At the r2SCAN+U level, alpha-MnF4 (element: Li) shows a mean binding energy of Li in the voids of 5.24 eV per atom, a mean voltage on filling with Li of 5.24 V, a swelling on filling with Li of 9.0 %, a Li atoms taken up per formula unit of 0.25 and an energy above rivals once filled with Li of 30 meV per atom. At the r²SCAN level, NiCo2O6 [P-31m] shows a formation energy of -1.0 eV/atom. At the r²SCAN level, LaPdGa [I41md] shows a volume of 23 Å³/atom. At the r2SCAN+U level, cubic Mn3 O4 Zn1 [P-43m] shows a density of 4.74 g/cm³ and an energy above competing phases of 18 meV/atom. At the r2SCAN+U level, orthorhombic Fe1 Li1 O4 Sn1 [Cmc21] shows a largest atomic moment of 3.99 μB, a magnetisation of 0.00 T and a lead of parallel spins over the best other order of -7 meV per magnetic atom. According to r²SCAN, tetragonal As2 Ba1 In1 Li1 [I-4m2] has a density of 5.38 g/cm³ and a cohesive energy of 3.32 eV/atom. According to r²SCAN, monoclinic Na1 O6 Pr2 Ru1 [P21/c] has a formation energy of -2.6 eV/atom. At the r²SCAN level, Ra2BiInO5 [Cc] shows a formation energy of -2.0 eV/atom. At the DD-RSH-CAM with spin-orbit coupling level, triclinic Hf3 Lu4 O12 [P-1] shows a calculated excess of the least direct gap over the band gap by DD-RSH-CAM of 0.00 eV. According to r²SCAN, cubic Al1 Ge1 Ni1 [F-43m] has a magnetic moment of 0.0 μB/atom. At the r2SCAN+U+rVV10 level, LiMnPO4·3H2O [P3] shows a density of 2.75 g/cm³ and an energy above competing phases of 42 meV/atom. According to r²SCAN, orthorhombic Eu1 O4 Sc2 [Cmcm] has a density of 5.86 g/cm³, an energy above competing phases of 24 meV/atom, a cohesive energy of 6.71 eV/atom and a states at Fermi level of 0.26 per eV per atom. At the r²SCAN level, NaSn2P2 [R-3m] shows a formation energy of -0.3 eV/atom. According to r²SCAN, orthorhombic Cl6 Cs1 K1 Sr2 [Immm] has a volume of 34 Å³/atom. At the r2SCAN+U+rVV10 level, monoclinic As1 Cl5 Mn4 [C2/m] shows a volume of 24 Å³/atom. According to DD-RSH-CAM, hexagonal Na2 S1 [P63/mmc] has a calculated excess of the least direct gap over the band gap by DD-RSH-CAM of 0.00 eV.